Within HSE06 (relaxed in HSE06), F_O in amorphous In-Ga-Zn-O (In:Ga:Zn = 3:2:1) (site-averaged value) (remark: a learned potential made the glass; not checked against measurements; a lower hop is often missed; one hop doesn't show how mobile it is) is found to have a lowest single-hop migration barrier of F, charge +1 of 1.49 eV. An O atom (bonded to 2 In and 2 Zn; 3.94 Å from the defect) at an O vacancy (charge 0; the missing O was bonded to 3 In and 1 Zn; nearest metals Zn at 1.6 Å, In at 2.0 Å, In at 2.0 Å, In at 2.9 Å and In at 3.1 Å) in amorphous oxide of In and Zn in the atomic ratio 1:1 was studied in LAK on r2SCAN geometries (remark: such values missed their lab check; a learned potential made the glass), where its C_Q(¹⁷O) equals 2.71 MHz. An In atom (bonded to 5 O; 3.93 Å from the defect) at an O vacancy with one H 4.0 Å away (charge -1; as H on metal; the missing O was bonded to 4 In; the metals nearest to the vacant site are In at 1.7 Å, In at 1.9 Å, In at 2.0 Å, Zn at 3.7 Å and Ga at 3.8 Å) in a-InGaZnO (In:Ga:Zn = 4:1:1) was studied in HSE06 on r2SCAN geometries (remark: such values missed their lab check, which had only other elements; a learned potential made the glass; metals trap two of the electrons, and in HSE06 such forms are almost never as stable as charge +1), where its indium-115 quadrupolar coupling C_Q equals 270 MHz. the pre-reaction complex for the gas-phase abstraction reaction RhH(CO)4 + Cl → Rh(CO)4 + HCl (calculated as a doublet) was studied in r2SCAN-D4//ωB97X-D3(BJ) (remark: not checked against measurements), where its ΔH_298 with respect to the isolated reactants equals -101.5 kJ/mol. CHCCCC adsorbed on Al/Ru-terminated RuAl(110) was studied in rev-vdW-DF2, where its adsorbate net charge from Bader charge analysis equals -2.30 e, its work function shift on adsorption at 1 adsorbate per 1.01 nm² equals -0.01 eV and its highest harmonic wavenumber of the adsorbate equals 3035 1/cm. An In atom (bonded to 6 O at 2.05 to 2.32 Å) in amorphous In-Ga oxide (In:Ga = 2:1) (defect-free, quenched sample 6) was studied in DFT-r2SCAN (remark: such values missed their lab check, which had only other elements; a learned potential made the glass; the sign means little, as η is near 1), where its indium-115 quadrupolar coupling C_Q equals 287 MHz and its asymmetry parameter of the nuclear quadrupole interaction equals 0.95. (0001)-oriented wurtzite Al0.67Sc0.33N between shorted (110)-oriented tungsten electrodes (8 cation planes thick, ordered alloy with zigzag chains of the rarer cation, bcc W strained to fit the film, abrupt single-domain model, with 1/3 N removed for each outermost cation at its top interface, polarized away from the top interface) was studied in TASK on r2SCAN+rVV10 geometries (remark: not checked against measurements), where its Φn(top interface) − Φn(stoichiometric top interface) equals -0.05 eV. Ag at an interstitial site in corundum (Al2O3) (lowest-energy configuration for each charge state) was studied in DD-r2SCAN (remark: not checked against measurements), where its relaxation volume in charge state +2 with the Fermi level at the valence band maximum equals 18.5 Å³ and its relaxation volume in charge state +2 with the Fermi level at the conduction band minimum equals 34.6 Å³.